First-principles data

crystal	symmetry	system	functional	work function [eV]
TiTaMo<sub>3</sub>	Fmm2	(100) slab, film 9.5 angstroms in thickness	BEEF-vdW	4.03